DFT results

DFT-r2SCAN gives monoclinic Na₂LiTlF₆ in P2₁/c a magnitude of e²qQ/h at the Li site of 0.079 MHz, a Li NQR frequency ν_NQR (highest line) of 0.040 MHz, an electric field gradient Vzz at Tl of 6.08 ×10²¹ V/m² and an asymmetry parameter η of the Tl EFG tensor of 0.51.

DFT-r2SCAN predicts that orthorhombic MnZn₆Ga in Amm2 has a magnitude of e²qQ/h at the Ga site of 12.5 MHz and a Ga NQR frequency ν_NQR (highest line) of 6.32 MHz.

r2SCAN+U+rVV10 gives monoclinic LiMnInI₄ in P2₁/m a magnitude of e²qQ/h at the Mn site of 21.3 MHz, a Mn NQR frequency ν_NQR (highest line) of 6.39 MHz, an electric field gradient Vzz at In of -2.91 ×10²¹ V/m², an asymmetry parameter η of the In EFG tensor of 0.28, a magnitude of e²qQ/h at the In site of 54.2 MHz and an In NQR frequency ν_NQR (highest line) of 8.98 MHz.

r2SCAN+U predicts that monoclinic Cs₂UI₄Cl₂ in C2/m has a magnitude of e²qQ/h at the I site of 244 MHz, an I NQR frequency ν_NQR (highest line) of 71.3 MHz, an electric field gradient Vzz at Cl of 3.70 ×10²¹ V/m², an asymmetry parameter η of the Cl EFG tensor of 0.53, a magnitude of e²qQ/h at the Cl site of 7.31 MHz and a Cl NQR frequency ν_NQR (highest line) of 3.82 MHz.